Relaxed structures from a DFT study of interstitial O near the interface of Al2O3 on Ga-terminated GaAs(001)

They can include metastable forms and reference structures, such as a clean host or a free molecule. Learned potentials proposed many of the starting structures, and made any amorphous part.

A periodic cell (Al56As48Ga56H2O96), relaxed in HSE06:
258
Lattice="11.3358 0 0 0 11.3358 0 -0.0466 0.1965 31.2178" pbc="T T T"
Ga 8.241 2.656 0.168
O 1.668 4.009 0.226
Ga 8.681 8.71 0.154
Ga 2.572 8.831 0.234
Ga 5.901 5.476 0.34
Ga 0.155 11.262 0.32
Ga 5.288 0.491 0.484
Ga 2.874 2.902 0.972
As 10.07 4.044 1.15
As 1.252 7.166 1.483
As 7.035 7.345 1.498
As 4.1 10.082 1.706
As 9.893 10.085 1.737
As 1.406 1.287 1.931
As 6.982 1.511 1.863
As 4.376 4.467 1.926
O 8.721 4.551 2.167
Ga 11.305 2.9 2.999
Ga 2.706 5.864 3.044
Ga 5.582 8.652 3.016
Ga 11.293 8.57 3.058
Ga 8.432 0.072 3.194
Ga 8.246 5.981 3.18
Ga 5.713 3.023 3.329
Ga 2.828 11.342 3.344
As 9.822 1.605 4.504
As 1.328 4.372 4.455
As 9.863 7.215 4.527
As 4.142 7.261 4.486
As 6.987 9.993 4.548
As 4.219 1.551 4.628
As 1.308 9.954 4.606
As 7.016 4.494 4.707
Ga 11.23 0.141 5.921
Ga 11.264 5.765 5.932
Ga 5.618 0.112 6.008
Ga 2.728 2.971 5.955
Ga 8.449 2.999 5.994
Ga 5.495 5.841 6.002
Ga 2.759 8.602 6.002
Ga 8.426 8.6 5.969
As 1.323 1.525 7.366
As 7.035 1.554 7.391
As 4.128 4.385 7.397
As 9.87 4.378 7.402
As 1.334 7.178 7.386
As 6.982 7.211 7.397
As 4.177 10.033 7.399
As 9.839 10.048 7.358
Ga 2.748 0.11 8.799
Ga 8.445 0.121 8.79
Ga 11.254 2.934 8.804
Ga 5.579 2.962 8.789
Ga 2.742 5.791 8.824
Ga 8.409 5.776 8.797
Ga 5.591 8.632 8.826
Ga 11.259 8.63 8.787
As 4.177 1.525 10.201
As 9.845 1.51 10.234
As 1.335 4.354 10.193
As 7 4.358 10.232
As 4.161 7.219 10.234
As 9.823 7.213 10.193
As 1.345 10.026 10.241
As 7.032 10.052 10.201
Ga 5.618 0.114 11.613
Ga 2.736 2.934 11.592
Ga 8.388 2.89 11.647
Ga 5.594 5.812 11.635
Ga 11.267 5.792 11.57
Ga 8.419 8.627 11.627
Ga 11.275 0.115 11.669
Ga 2.757 8.615 11.7
As 9.877 4.335 12.943
As 4.135 4.365 12.968
As 1.366 1.55 13.071
As 6.978 1.48 13.119
As 1.31 7.145 13.065
As 6.971 7.273 13.062
As 9.865 9.993 13.064
As 4.241 10.056 13.058
Ga 8.471 5.779 14.26
Ga 5.473 2.964 14.419
Ga 2.872 0.178 14.453
Ga 11.264 3.002 14.451
Ga 2.761 5.718 14.458
Ga 11.293 8.605 14.512
Ga 8.421 11.329 14.503
Ga 5.532 8.628 14.608
As 6.98 4.455 15.593
As 9.861 1.502 15.806
As 9.826 7.058 15.834
As 1.573 9.975 15.79
As 3.989 7.207 15.907
As 4.11 1.656 16.005
As 1.351 4.323 15.967
As 7.079 9.965 16.091
Ga 8.211 2.899 16.9
Ga 0.214 0.202 16.982
Ga 5.608 5.834 17.057
Ga 5.81 0.404 17.235
Ga 0.154 5.985 17.33
Ga 8.196 8.033 17.351
Ga 2.375 2.724 17.612
Ga 2.64 8.586 17.695
O 6.989 1.783 17.895
O 0.898 7.686 17.908
O 6.657 7.172 17.959
H 5.015 4.761 18.051
O 1.286 1.238 18.19
O 11.165 10.413 18.433
O 8.701 3.691 18.466
O 4.309 8.394 18.654
O 4.793 11.225 18.699
Al 11.098 8.708 18.811
O 11.248 5.082 18.925
O 9.422 8.015 18.86
O 2.822 3.883 19.009
O 2.319 9.98 19.219
Al 7.544 2.436 19.506
Al 5.812 7.619 19.55
Al 1.121 11.289 19.554
Al 10.025 3.876 19.684
Al 4.019 9.747 19.797
Al 5.213 0.781 20.116
O 6.383 3.777 20.084
Al 4.385 4.041 20.083
Al 1.378 4.751 20.122
O 4.928 6.056 20.227
O 6.923 0.749 20.322
O 9.133 2.302 20.313
O 0.339 3.169 20.346
O 1.89 6.59 20.284
O 7.344 6.908 20.401
O 6.072 9.302 20.45
Al 8.883 7.685 20.578
O -0.02 8.59 20.584
O 4.354 2.225 20.69
Al 7.224 5.2 20.809
O 10.905 11.273 20.779
O 9.039 4.912 20.862
O 1.86 0.885 20.995
Al 3.473 6.685 21.045
O 8.739 9.364 21.106
O 3.839 8.436 21.167
Al 7.335 10.496 21.204
O 4.28 11.013 21.187
Al 9.743 1.119 21.35
O 3.093 4.652 21.279
Al 0.58 7.069 21.403
O 0.305 5.292 21.64
Al 10.403 9.792 21.586
Al 0.901 2.206 21.66
Al 3.389 1.184 21.821
O 9.892 7.135 22.044
O 8.574 0.231 22.221
Al 5.035 9.261 22.245
Al 9.993 5.263 22.385
O 6.758 5.202 22.527
O 10.773 1.843 22.611
O 2.171 2.731 22.809
O 6.481 10.319 22.843
O 3.555 6.547 22.916
Al 2.994 4.472 23.032
O 1.064 7.678 23.008
O 6.046 7.864 23.042
O 6.683 2.11 23.263
O 9.027 3.854 23.313
Al 5.395 6.179 23.334
O 10.754 9.669 23.318
O 3.994 0.853 23.457
Al 7.236 3.794 23.509
O 4.637 4.369 23.628
O 3.739 9.398 23.597
Al 7.667 0.333 23.748
Al 10.662 7.614 23.815
Al 2.658 7.918 23.787
Al 9.846 2.453 23.99
O 10.647 5.82 24.011
Al 7.143 8.851 24.094
O 1.5 0.666 24.259
Al 5.347 1.616 24.273
Al 3.093 10.885 24.445
Al 0.394 10.645 24.456
Al 1.546 2.552 24.597
O 2.039 4.425 24.552
O 8.25 10.179 24.57
O 8.783 7.801 24.676
O 8.775 1.377 24.817
O 11.17 3.074 24.942
O 1.777 9.67 24.997
O 5.3 6.279 25.088
O 6.429 0.486 25.199
O 6.822 4.214 25.155
Al 5.016 4.449 25.416
Al 10.889 4.795 25.376
O 4.691 2.639 25.52
O 2.336 7.173 25.461
Al 9.493 9.367 25.489
O 11.031 8.155 25.56
O 6.121 8.941 25.629
O 10.629 10.752 25.807
O 3.998 11.378 25.926
Al 2.261 5.45 26
Al 1.342 8.451 26.217
O 9.412 5.123 26.309
Al 7.808 1.125 26.392
O 2.038 2.275 26.354
Al 5.865 7.319 26.351
Al 5.655 10.513 26.367
Al 8.976 7.084 26.489
Al 3.714 1.709 26.591
Al 7.625 4.556 26.707
O 3.762 4.862 26.657
O 0.641 5.224 26.715
O 7.355 6.49 26.812
O 7.934 2.76 26.998
O 8.892 8.895 27.085
Al 10.553 11.06 27.532
O 4.631 7.217 27.607
O 6.7 11.465 27.59
O 9.097 0.666 27.744
O 2.092 9.001 27.741
Al 0.875 2.271 27.751
O 6.071 4.511 27.798
O 4.829 9.826 27.842
O 0.708 0.531 28.007
O 10.694 3.139 27.962
O 9.951 6.899 27.987
Al 10.426 5.159 28.062
O 4.357 1.648 28.206
Al 4.546 5.519 28.282
Al 9.032 2.615 28.37
Al 3.747 8.526 28.387
O 11.016 9.68 28.501
O 8.652 4.482 28.695
Al 9.661 8.533 28.749
Al 4.817 11.29 28.777
Al 1.427 10.335 28.912
O 1.874 2.818 29.088
O 3.111 5.313 29.184
Al 7.684 11.423 29.182
Al 6.995 4.84 29.277
O 3.021 11.281 29.292
Al 3.146 1.708 29.52
O 0.152 5.357 29.526
O 5.753 6.018 29.745
O 8.429 9.826 29.693
O 8.277 1.787 29.793
Al 1.735 4.543 29.777
O 3.494 8.483 30.059
O 6.007 11.429 30.074
H 10.813 0.998 30.412
O 9.787 7.721 30.459
O 1.171 10.138 30.696
O 7.014 4.216 30.913
O 3.948 1.975 31.038
Ga 10.898 6.275 31.08

A periodic cell (Al56As48Ga56H2O96, charge -1, net moment 1 μB), relaxed in HSE06:
258
Lattice="11.3358 0 0 0 11.3358 0 -0.0466 0.1965 31.2178" pbc="T T T"
O 1.79 4.125 0.186
Ga 8.658 8.694 0.151
Ga 2.586 8.816 0.193
Ga 8.169 2.745 0.261
Ga 5.75 5.446 0.337
Ga 0.123 11.197 0.329
Ga 5.254 0.471 0.491
Ga 2.875 2.956 0.989
As 1.265 7.116 1.315
As 9.811 4.296 1.386
As 7.027 7.256 1.431
As 4.089 10.049 1.709
As 9.928 9.969 1.791
As 1.343 1.332 1.856
As 6.977 1.441 1.876
As 4.335 4.491 2.052
Ga 8.39 5.733 2.888
Ga 11.196 2.895 2.98
Ga 5.622 8.593 2.995
Ga 8.47 11.335 3.237
Ga 2.784 0.047 3.288
Ga 2.464 5.977 3.278
Ga 0.165 8.274 3.282
Ga 5.692 2.962 3.36
O 1.22 7.033 4.279
As 9.827 1.549 4.532
As 1.338 4.13 4.477
As 9.65 7.13 4.462
As 4.252 7.219 4.49
As 6.97 9.962 4.548
As 4.224 1.485 4.634
As 7.149 4.405 4.587
As 1.336 10.017 4.615
Ga 0.165 5.966 5.605
Ga 11.263 0.13 5.95
Ga 5.631 5.794 5.92
Ga 2.773 8.562 5.949
Ga 5.629 0.072 6.021
Ga 2.748 2.857 5.999
Ga 8.533 2.997 6.036
Ga 8.364 8.54 5.964
As 4.189 4.357 7.332
As 9.995 4.453 7.311
As 9.848 9.987 7.328
As 1.329 1.481 7.44
As 7.062 1.536 7.374
As 6.999 7.146 7.437
As 1.371 7.174 7.403
As 4.189 9.992 7.401
Ga 2.775 0.058 8.819
Ga 8.467 0.083 8.762
Ga 5.601 2.938 8.77
Ga 11.23 2.959 8.778
Ga 8.484 5.695 8.765
Ga 2.788 5.76 8.784
Ga 5.594 8.595 8.823
Ga 11.276 8.596 8.787
As 4.201 1.502 10.198
As 9.86 1.487 10.217
As 1.368 4.331 10.172
As 7.025 4.331 10.222
As 4.175 7.184 10.239
As 9.838 7.178 10.192
As 7.052 10.021 10.189
As 1.355 9.992 10.257
Ga 5.642 0.088 11.599
Ga 2.754 2.914 11.578
Ga 8.402 2.858 11.631
Ga 5.621 5.785 11.625
Ga 11.302 5.772 11.551
Ga 8.44 8.601 11.615
Ga 11.288 0.102 11.658
Ga 2.768 8.581 11.699
As 9.897 4.313 12.926
As 4.153 4.345 12.964
As 1.382 1.535 13.067
As 6.993 1.457 13.119
As 1.324 7.121 13.075
As 6.99 7.254 13.06
As 4.258 10.035 13.052
As 9.879 9.976 13.06
Ga 8.493 5.758 14.247
Ga 2.89 0.163 14.442
Ga 5.488 2.946 14.411
Ga 11.278 2.988 14.44
Ga 2.78 5.697 14.454
Ga 11.305 8.59 14.507
Ga 8.435 11.312 14.498
Ga 5.547 8.61 14.599
As 6.994 4.443 15.587
As 9.873 1.491 15.803
As 9.833 7.046 15.835
As 1.583 9.968 15.788
As 4.003 7.191 15.906
As 4.119 1.648 16.004
As 1.358 4.314 15.967
As 7.088 9.956 16.091
Ga 8.224 2.889 16.896
Ga 0.226 0.198 16.978
Ga 5.623 5.821 17.054
Ga 5.818 0.399 17.23
Ga 0.162 5.981 17.327
Ga 8.203 8.029 17.347
Ga 2.381 2.725 17.609
Ga 2.65 8.581 17.678
O 6.997 1.78 17.897
O 0.907 7.682 17.912
O 6.665 7.165 17.962
H 5.031 4.752 18.057
O 1.292 1.239 18.193
O 11.171 10.413 18.434
O 8.708 3.689 18.464
O 4.314 8.397 18.652
O 4.799 11.225 18.698
Al 11.108 8.707 18.81
O 11.254 5.082 18.928
O 9.43 8.018 18.862
O 2.823 3.887 19.012
O 2.322 9.986 19.221
Al 7.548 2.443 19.503
Al 5.815 7.625 19.545
Al 1.124 11.293 19.553
Al 10.028 3.88 19.685
Al 4.02 9.752 19.791
Al 5.216 0.785 20.111
O 6.388 3.783 20.085
Al 4.384 4.048 20.081
Al 1.38 4.754 20.125
O 4.928 6.063 20.229
O 6.925 0.755 20.323
O 9.133 2.312 20.32
O 1.889 6.595 20.29
O 0.339 3.173 20.355
O 7.346 6.917 20.403
O 6.075 9.309 20.449
Al 8.884 7.697 20.576
O -0.015 8.599 20.586
O 4.356 2.229 20.686
Al 7.227 5.207 20.808
O 10.903 11.284 20.778
O 9.041 4.921 20.859
O 1.86 0.889 21.001
Al 3.472 6.693 21.047
O 8.742 9.375 21.107
O 3.838 8.445 21.165
Al 7.334 10.505 21.207
O 4.282 11.018 21.185
O 3.094 4.658 21.282
Al 9.742 1.126 21.354
Al 0.578 7.076 21.408
O 0.304 5.3 21.645
Al 10.409 9.801 21.586
Al 0.901 2.209 21.668
Al 3.392 1.188 21.817
O 9.891 7.146 22.042
O 8.569 0.245 22.226
Al 5.028 9.273 22.244
Al 9.99 5.272 22.385
O 6.76 5.211 22.525
O 10.771 1.846 22.617
O 2.169 2.743 22.814
O 6.475 10.329 22.842
O 3.551 6.558 22.918
Al 2.991 4.484 23.038
O 1.057 7.687 23.012
O 6.043 7.877 23.036
O 6.676 2.117 23.265
O 9.025 3.859 23.306
Al 5.395 6.189 23.329
O 10.756 9.689 23.317
O 3.991 0.859 23.453
Al 7.234 3.801 23.508
O 4.638 4.381 23.625
O 3.728 9.409 23.598
Al 7.663 0.352 23.754
Al 10.654 7.629 23.818
Al 2.65 7.925 23.794
Al 9.841 2.46 23.993
O 10.633 5.834 24.013
Al 7.138 8.87 24.087
O 1.494 0.683 24.264
Al 5.339 1.621 24.278
Al 3.084 10.9 24.45
O 2.024 4.444 24.55
Al 0.385 10.664 24.468
Al 1.54 2.573 24.603
O 8.251 10.194 24.561
O 8.779 7.817 24.672
O 8.765 1.395 24.83
O 11.16 3.086 24.943
O 1.769 9.689 25.007
O 5.314 6.291 25.077
O 6.427 0.498 25.201
O 6.832 4.222 25.152
Al 5.029 4.46 25.416
Al 10.872 4.805 25.378
O 4.688 2.651 25.517
O 2.319 7.185 25.467
Al 9.486 9.386 25.495
O 11.023 8.182 25.556
O 6.119 8.965 25.62
O 10.612 10.78 25.815
O 3.993 11.407 25.921
Al 2.24 5.462 26.016
Al 1.332 8.467 26.226
O 9.394 5.13 26.308
Al 5.869 7.34 26.335
Al 7.797 1.146 26.411
O 2.026 2.298 26.359
Al 5.655 10.536 26.37
Al 8.966 7.102 26.484
Al 3.705 1.735 26.598
O 3.755 4.868 26.616
Al 7.613 4.573 26.721
O 0.618 5.227 26.714
O 7.349 6.511 26.812
O 7.909 2.775 27.021
O 8.873 8.911 27.082
Al 10.534 11.09 27.546
O 4.627 7.249 27.57
O 6.697 11.49 27.595
O 2.088 9.024 27.741
O 9.081 0.695 27.781
Al 0.855 2.303 27.758
O 6.024 4.537 27.753
O 4.82 9.858 27.826
O 0.69 0.562 28.011
O 10.659 3.157 27.965
O 9.957 6.919 27.962
Al 10.385 5.17 28.061
O 4.345 1.68 28.214
Al 4.472 5.553 28.234
Al 9.002 2.647 28.406
Al 3.749 8.548 28.366
O 11.007 9.695 28.483
O 8.579 4.517 28.686
Al 9.65 8.548 28.747
Al 4.801 11.313 28.78
Al 1.417 10.36 28.903
O 2.929 5.47 28.981
O 1.866 2.856 29.084
Al 7.68 11.46 29.214
Al 6.901 4.83 29.267
O 3.004 11.313 29.278
Al 3.129 1.736 29.536
O 0.052 5.31 29.551
Al 1.694 4.603 29.737
O 5.593 5.949 29.729
O 8.421 9.856 29.701
O 8.281 1.852 29.858
O 3.577 8.539 30.041
O 5.996 11.456 30.071
H 10.704 0.879 30.422
O 9.738 7.714 30.422
O 1.178 10.133 30.671
O 6.906 4.212 30.902
O 3.943 1.99 31.05
Ga 10.833 6.263 31.089

A periodic cell (Al56As48Ga56H2O96, charge -2), relaxed in HSE06:
258
Lattice="11.3358 0 0 0 11.3358 0 -0.0466 0.1965 31.2178" pbc="T T T"
O 1.867 4.162 0.151
Ga 8.689 8.723 0.177
Ga 2.556 8.808 0.233
Ga 8.17 2.731 0.273
Ga 0.077 11.205 0.329
Ga 5.744 5.406 0.364
Ga 5.259 0.472 0.506
Ga 2.907 2.974 0.989
As 9.811 4.289 1.393
As 1.26 7.112 1.398
As 7.043 7.246 1.413
As 4.089 10.049 1.718
As 1.346 1.358 1.824
As 9.951 9.964 1.807
As 6.971 1.443 1.885
As 4.329 4.504 2.076
Ga 8.397 5.735 2.897
Ga 11.207 2.899 2.987
Ga 5.662 8.603 2.98
Ga 8.484 11.337 3.17
Ga 2.787 0.086 3.273
Ga 5.691 2.969 3.324
Ga 2.5 6.012 3.293
Ga 0.156 8.329 3.262
As 9.707 7.125 4.435
As 9.812 1.555 4.516
As 1.336 4.178 4.459
O 1.355 7.161 4.45
As 4.315 7.215 4.465
As 6.999 9.978 4.532
As 4.236 1.498 4.632
As 7.148 4.398 4.579
As 1.302 10.086 4.583
Ga 0.168 5.975 5.638
Ga 2.556 8.364 5.722
Ga 11.245 0.164 5.948
Ga 5.657 5.795 5.917
Ga 8.392 8.535 5.927
Ga 2.748 2.882 5.974
Ga 8.519 2.986 6.021
Ga 5.593 11.362 6.026
As 4.193 4.368 7.328
As 9.982 4.437 7.307
As 4.102 9.904 7.303
As 9.851 9.993 7.324
As 1.34 1.496 7.43
As 7.044 1.519 7.358
As 7.017 7.163 7.425
As 1.341 7.157 7.468
Ga 8.457 0.083 8.749
Ga 5.6 2.933 8.754
Ga 11.232 2.959 8.768
Ga 8.483 5.7 8.751
Ga 2.801 5.756 8.798
Ga 5.567 8.626 8.763
Ga 11.264 8.615 8.805
Ga 2.807 11.367 8.759
As 4.194 1.494 10.181
As 9.859 1.485 10.211
As 1.367 4.328 10.177
As 7.023 4.332 10.214
As 4.192 7.196 10.232
As 9.83 7.179 10.198
As 1.366 10.011 10.249
As 7.039 10.016 10.174
Ga 11.302 5.774 11.547
Ga 5.64 0.09 11.581
Ga 11.29 0.104 11.649
Ga 2.754 2.903 11.568
Ga 8.402 2.859 11.618
Ga 5.622 5.787 11.614
Ga 8.425 8.602 11.605
Ga 2.771 8.585 11.682
As 9.896 4.313 12.925
As 4.151 4.342 12.957
As 4.259 10.038 13.048
As 1.381 1.533 13.07
As 6.991 1.456 13.113
As 1.327 7.125 13.071
As 6.987 7.252 13.063
As 9.876 9.975 13.053
Ga 8.493 5.758 14.244
Ga 2.89 0.162 14.439
Ga 5.489 2.946 14.403
Ga 11.277 2.987 14.437
Ga 2.779 5.696 14.445
Ga 11.304 8.591 14.498
Ga 8.434 11.312 14.489
Ga 5.545 8.61 14.593
As 6.994 4.441 15.588
As 9.873 1.489 15.803
As 9.834 7.047 15.836
As 1.583 9.968 15.789
As 4.004 7.187 15.904
As 4.119 1.65 16.005
As 1.358 4.314 15.968
As 7.087 9.956 16.09
Ga 8.224 2.886 16.896
Ga 0.226 0.197 16.98
Ga 5.624 5.818 17.054
Ga 5.816 0.398 17.228
Ga 0.161 5.979 17.327
Ga 8.202 8.029 17.345
Ga 2.382 2.727 17.61
Ga 2.654 8.573 17.668
O 6.996 1.779 17.901
O 0.91 7.677 17.918
O 6.665 7.162 17.966
H 5.03 4.753 18.063
O 1.29 1.24 18.198
O 11.171 10.412 18.438
O 8.709 3.685 18.466
O 4.314 8.397 18.654
O 4.799 11.223 18.699
Al 11.112 8.705 18.812
O 11.254 5.08 18.931
O 9.431 8.016 18.865
O 2.82 3.887 19.021
O 2.32 9.987 19.229
Al 7.549 2.442 19.504
Al 5.814 7.624 19.547
Al 1.125 11.294 19.556
Al 10.028 3.879 19.688
Al 4.017 9.75 19.793
Al 5.217 0.783 20.111
O 6.389 3.782 20.089
Al 4.383 4.049 20.087
Al 1.379 4.753 20.129
O 4.928 6.06 20.233
O 6.925 0.754 20.325
O 9.134 2.31 20.323
O 1.891 6.592 20.298
O 0.339 3.172 20.36
O 7.346 6.916 20.407
O 6.078 9.306 20.45
Al 8.884 7.695 20.578
O -0.012 8.596 20.589
O 4.357 2.228 20.688
Al 7.226 5.206 20.812
O 10.904 11.283 20.78
O 9.04 4.92 20.86
O 1.861 0.891 21.006
Al 3.474 6.689 21.057
O 8.744 9.374 21.108
O 3.844 8.44 21.166
Al 7.335 10.502 21.21
O 4.283 11.017 21.185
O 3.099 4.658 21.295
Al 9.743 1.125 21.358
Al 0.579 7.074 21.414
O 0.302 5.298 21.647
Al 10.412 9.799 21.587
Al 0.904 2.211 21.676
Al 3.395 1.185 21.82
O 9.891 7.143 22.043
O 8.568 0.244 22.226
Al 5.031 9.267 22.25
Al 9.989 5.269 22.389
O 6.76 5.209 22.528
O 10.773 1.844 22.62
O 2.168 2.747 22.824
O 6.476 10.327 22.843
O 3.551 6.559 22.928
O 1.057 7.682 23.018
O 6.045 7.874 23.043
Al 2.994 4.489 23.055
O 6.674 2.117 23.267
O 9.026 3.855 23.302
Al 5.397 6.186 23.342
O 10.762 9.688 23.315
O 3.994 0.858 23.455
Al 7.235 3.799 23.513
O 4.643 4.383 23.638
O 3.729 9.406 23.599
Al 7.664 0.348 23.757
Al 10.651 7.624 23.824
Al 2.646 7.925 23.811
Al 9.843 2.46 23.996
O 10.632 5.829 24.015
Al 7.14 8.866 24.098
O 1.498 0.678 24.266
Al 5.343 1.615 24.287
Al 0.39 10.658 24.469
Al 3.088 10.897 24.453
Al 1.542 2.577 24.612
O 2.024 4.448 24.564
O 8.256 10.189 24.559
O 8.781 7.814 24.672
O 8.77 1.39 24.825
O 11.161 3.088 24.945
O 1.773 9.678 25.003
O 5.321 6.293 25.087
O 6.431 0.492 25.2
O 6.843 4.226 25.155
Al 5.044 4.455 25.432
Al 10.872 4.807 25.387
O 4.695 2.645 25.527
O 2.319 7.182 25.481
Al 9.488 9.384 25.502
O 11.024 8.178 25.557
O 6.12 8.967 25.629
O 10.618 10.775 25.814
O 3.996 11.403 25.921
Al 2.24 5.46 26.047
Al 1.33 8.466 26.237
O 9.394 5.137 26.309
Al 5.873 7.342 26.347
Al 7.809 1.136 26.414
O 2.028 2.297 26.36
Al 5.66 10.538 26.391
Al 8.966 7.103 26.497
Al 3.706 1.729 26.606
O 3.763 4.858 26.613
Al 7.621 4.571 26.733
O 0.612 5.225 26.723
O 7.351 6.514 26.82
O 7.909 2.77 27.014
O 8.874 8.907 27.082
Al 10.545 11.094 27.547
O 4.635 7.255 27.582
O 6.726 11.473 27.587
O 6.017 4.538 27.738
O 2.084 9.027 27.746
O 9.102 0.709 27.766
Al 0.853 2.306 27.764
O 4.808 9.86 27.841
O 0.701 0.562 28.006
O 10.656 3.161 27.971
O 9.951 6.921 27.974
Al 10.372 5.172 28.083
O 4.335 1.658 28.222
Al 4.453 5.558 28.232
Al 9 2.631 28.405
Al 3.735 8.539 28.382
O 11.007 9.694 28.479
O 8.56 4.514 28.67
Al 9.645 8.554 28.766
Al 4.76 11.293 28.821
O 2.857 5.54 28.882
Al 1.407 10.351 28.93
O 1.877 2.878 29.069
Al 7.67 11.449 29.223
Al 6.877 4.81 29.268
O 2.98 11.316 29.304
Al 3.116 1.742 29.55
O 0.036 5.312 29.572
Al 1.691 4.635 29.715
O 5.538 5.89 29.741
O 8.426 9.85 29.687
O 8.271 1.839 29.851
O 3.538 8.553 30.054
O 5.99 11.44 30.072
H 10.757 0.906 30.372
O 9.761 7.728 30.438
O 1.154 10.12 30.689
O 6.919 4.202 30.898
O 3.96 1.988 31.042
Ga 10.843 6.273 31.13
